Q: What does PBE0-D3(BJ)//ωB97X-D3(BJ) give for gaseous MoHBr3 (remark: the singlet is spin-contaminated, so the true gap may be twice this)?
A: The ΔEST (singlet minus triplet) is 37.4 kJ mol⁻¹.

Q: What does PBE0-D3(BJ)//ωB97X-D3(BJ) give for gaseous ReHCl4 (remark: the singlet is spin-contaminated, so the true gap may be twice this; strong spin-orbit coupling is left out)?
A: The ΔEST (singlet minus triplet) is 29.8 kJ mol⁻¹.

Q: What does PW6B95-D3(BJ)//ωB97X-D3(BJ) give for gaseous RhOCl(CO) (remark: the singlet is spin-contaminated, so the true gap may be twice this)?
A: The ΔEST (singlet minus triplet) is 26.1 kJ mol⁻¹.

Q: What does PW6B95-D3(BJ)//ωB97X-D3(BJ) give for gaseous RhO(acac)(CO) (acac: acetylacetonate) (remark: the singlet is spin-contaminated, so the true gap may be twice this)?
A: The ΔEST (singlet minus triplet) is 31.2 kJ mol⁻¹.